Simulation summary

Formula	Symmetry	System	Functional	Formation energy [eV/atom]
rhombohedral Zr₃S₄	R3m, rhombohedral	NSP calculation	r2SCAN meta-GGA	-1.73
monoclinic ZrNH	P2₁/m, monoclinic	-	r2SCAN meta-GGA	-1.22
orthorhombic Be₂Ge₃O₈	Pmn2₁, orthorhombic	-	r2SCAN meta-GGA	-2.15
Ca2Al3	Cmcm	-	r2SCAN+rVV10	-0.27
rhombohedral SnBi₂S₄	R3̄m, rhombohedral	-	r2SCAN+rVV10	-0.42
orthorhombic V₂TiSi	Ama2, orthorhombic	-	r2SCAN meta-GGA	-0.46
rhombohedral Sn₂CaN₂	R3̄m, rhombohedral	-	HSE06+D3	-0.39
hexagonal TaHf₂C₂P	P6₃mc, hexagonal	-	r2SCAN meta-GGA	-1.08
Ca2VO4	P21/c	-	r2SCAN+U	-3.00
ScCoSn	P-62m	-	r2SCAN meta-GGA	-0.43
tetragonal TaCrO₄	P4₂/n, tetragonal	-	r2SCAN+U	-2.78
monoclinic Pb₃Tm₅Ge	C2/m, monoclinic	-	r2SCAN meta-GGA	-0.75
monoclinic ThYB₅	P2₁/c, monoclinic	-	r2SCAN meta-GGA	-0.62
rhombohedral Bi₂PbO₄	R3̄m, rhombohedral	-	HSE06+D3	-0.98
monoclinic PdSrH₄	C2/c, monoclinic	-	r2SCAN+rVV10	-0.48
Au3Si2	R-3c	-	r2SCAN meta-GGA	0.15
triclinic Nb₂TiZrO₆N₂	P1̄, triclinic	-	r2SCAN meta-GGA	-2.69
cubic NbMg₃NaAs₄	P4̄3m, cubic	-	r2SCAN meta-GGA	-0.65
orthorhombic VLi₃Cs₂O₄	Ibam, orthorhombic	-	r2SCAN+U	-1.98
hexagonal AlBeAsTe	P6₃mc, hexagonal	-	r2SCAN meta-GGA	-0.53
cubic Ca₃BSb	Pm3̄m, cubic	-	r2SCAN meta-GGA	-0.34
orthorhombic Co₂KTe₂	Cmmm, orthorhombic	-	r2SCAN meta-GGA	-0.37
monoclinic ordered Mg₀.₅Zn₀.₅Br₂	P2₁/c, monoclinic	-	r2SCAN meta-GGA	-1.34
Li2Cd5SiTe8	I-4m2	-	r2SCAN+rVV10	-0.51